Simulation summary

PBEsol on HSE06 geometries run on zinc-blende InP [F-43m], O on P's site next to a vacancy of In, charge -1, spin 1/2, about Cs symmetry, nucleus: P with 3 In at 2.55 Å, with the most spin finished: net spin on the atom (in its Voronoi cell) = 0.575 electrons
ωB97M-V/SMD//B3LYP-D4 run on transition state of the first step of aqueous silicon–nitrogen bond cleavage by HF₂⁻ in the silicon nitride model compound Si(NH₂)₃–NH₂, 6 further explicit waters, etchant at 1 mol/L, associative path; at this point: Si-F forms finished: Si-N Wiberg bond order (bond to the leaving group) = 0.54, intrinsic atomic orbital charge on the central Si = 1.76 e, intrinsic atomic orbital charge on the leaving N = -0.78 e, Si-F Wiberg bond order (forming bond) = 0.14
HSE run on 3C-SiC [F-43m], Pt on Si's site, in its lowest form at each charge (remark: not checked against measurements) finished: change in formation energy at a hydrostatic volume change of -1.5% (charge +1, Fermi level at the valence band top) = 130 meV, change in formation energy at a hydrostatic volume change of +1.5% (charge +1, Fermi level at the valence band top) = -124 meV, change in formation energy at -2% biaxial strain in the (001) plane in the most favourable orientation (charge +1, Fermi level at the valence band top) = 158 meV, change in formation energy at +2% biaxial strain in the (001) plane in the most favourable orientation (charge +1, Fermi level at the valence band top) = -144 meV, change in formation energy at -1% strain under uniaxial stress along [110] in the most favourable orientation (charge +1, Fermi level at the valence band top) = 89 meV, change in formation energy at +1% strain under uniaxial stress along [110] in the most favourable orientation (charge +1, Fermi level at the valence band top) = -62 meV
HSE run on V_Si near the interface of Hf₀.₅Zr₀.₅O₂ over SiO₂ on Si(001), interface 1: upper (001) face of Si next to SiO₂, distance into Si: 7.2 Å, site coordination: 4 Si (remark: one site in one model; a nearby site is lower; a lower state of another sort isn't counted; this method missed its lab check) finished: transition level above valence band of Si (+1/0) = 0.24 eV, transition level below conduction band of Si (+1/0) = 0.88 eV, transition level above valence band of amorphous SiO2 (+1/0) = 4.22 eV, transition level below conduction band of amorphous SiO2 (+1/0) = 3.25 eV, transition level above valence band of amorphous Hf0.5Zr0.5O2 (+1/0) = 3.36 eV, transition level below conduction band of amorphous Hf0.5Zr0.5O2 (+1/0) = 1.95 eV